BaAlGeF (P4/nmm, #129) was studied in PET-MAD-S 1.6 (machine-learned potential), where its formation energy per atom equals -1.9 eV/atom. Within r2SCAN, HfZr2Pd4As4 (hafnium zirconium palladium arsenide) (Pm, #6) is found to have a formation energy per atom of -0.9 eV/atom. Within r2SCAN+rVV10, Nb2WReS8 (Pmm2) is found to have a formation energy per atom of -1.0 eV/atom. Sc6ZnHgN2 (R32) was studied in HSE06 (remark: doubtful: it includes the strain energy of another functional's geometry), where its formation energy per atom equals -1.2 eV/atom.